Simulation summary

Task: estimate the OFR2 result for Al3Zn3Ti2 [Pmmm] (remark: doubtful: the average over energy may be far from the value at the Fermi level itself, and can even change the other way).
Answer: density of states N(E) averaged over approximately EF ± 0.4 eV 0.353 states/eV per atom

Task: estimate the GGA-PBEsol result for a neutral Ca vacancy (13-fold site) in SrCa3Zn2 [P4mm] (24-atom cell).
Answer: density of states N(E) averaged over approximately EF ± 0.4 eV 0.908 states/eV per atom